When Cs3LiS2 (P21/m, monoclinic) is calculated with HSE06, the calculated energy band gap is 3.12 eV.